Calculated properties

GaAl4P5 [I-4], neutral P vacancy (next to 4 Al), 30-atom cell
functional: MS2
total magnetization of the cell: 1 Bohr magnetons
highest spin magnetic moment among all atomic sites: 0.046 Bohr magnetons

Sc2O3 [No. 12], substitutional F impurity at the O site (FO) (4-fold site), on 1 of 18 sublattice sites
functional: r²SCAN
remark: doubtful
total magnetization of the cell: 0.281 Bohr magnetons
highest spin magnetic moment among all atomic sites: 0.030 Bohr magnetons

Ga2PAs [No. 160], substitutional Sn impurity at the As site (SnAs) (site 2 of 2), on 1 of 8 sublattice sites
functional: PBE
remark: doubtful: the moment doesn't fit the electron count, so bands are partly filled on this k-mesh
total magnetization of the cell: 0.555 Bohr magnetons
highest spin magnetic moment among all atomic sites: 0.082 Bohr magnetons

Ga2ScN3 [No. 186], neutral F interstitial (F_i), 48-site supercell
functional: PBEsol
remark: doubtful
total magnetization of the cell: 0.013 Bohr magnetons
highest spin magnetic moment among all atomic sites: 0.001 Bohr magnetons

ZrVF6 [No. 139], neutral F self-interstitial (F_i), 32-site supercell
functional: PBEsol
remark: doubtful
total magnetization of the cell: 0.420 Bohr magnetons
highest spin magnetic moment among all atomic sites: 2.019 Bohr magnetons

Li2CuVS4 [P-42m], Ti substituting for V, 1 in 4
functional: PBE
remark: doubtful: the moment doesn't fit the electron count, so bands are partly filled on this k-mesh
total magnetization of the cell: 0.518 Bohr magnetons
highest spin magnetic moment among all atomic sites: 0.072 Bohr magnetons

Ge4Te3Se, substitutional Sb impurity at the Te site (SbTe) (site 2 of 2) in a sheet, x_Sb = 16.7%
functional: PBE
remark: doubtful
total magnetization of the cell: 0.311 Bohr magnetons
highest spin magnetic moment among all atomic sites: 0.028 Bohr magnetons

InGa2AlO6 [No. 146], substitutional Zn impurity at the In site (ZnIn), on 1 of 4 sublattice sites
functional: RPBE
total magnetization of the cell: 0.988 Bohr magnetons
highest spin magnetic moment among all atomic sites: 0.090 Bohr magnetons

MgCdZnO3 [P-3m1], neutral Mg vacancy, 48-atom cell
functional: PBE
remark: doubtful
total magnetization of the cell: 0.448 Bohr magnetons
highest spin magnetic moment among all atomic sites: 0.102 Bohr magnetons

Hf3ZrO8 [No. 10], neutral Hf-site vacancy (VHf) (site 1 of 2), 24-site supercell
functional: PBEsol
total magnetization of the cell: 3.912 Bohr magnetons
highest spin magnetic moment among all atomic sites: 0.591 Bohr magnetons

MgZrTiO5 [No. 38], substitutional N impurity at the O site (NO) (next to 2 Mg and 2 Ti), x_N = 10%
functional: r²SCAN
total magnetization of the cell: 0.999 Bohr magnetons

beta-Si3N4, neutral N-site vacancy (VN) (site 1 of 2), 42-site supercell
functional: AM05
total magnetization of the cell: 1 Bohr magnetons
highest spin magnetic moment among all atomic sites: 0.049 Bohr magnetons